Task: estimate the PBEsol ΔSCF on r2SCAN+rVV10 geometries result for an O atom (in O2; bonded to O, and to Ir of the surface) of reacted O3 (split into O2 (on Ir) and O (on Ir)) on uncovered (111) face of iridium (coverage 0.98 per nm²) (remark: not checked against measurements; other products may be lower).
Answer: O 1s core-electron binding energy shift (ΔCEBE) from O-bound O in O3 vapor, vacuum-referenced by adding the adsorbate-free surface's work function -5.44 eV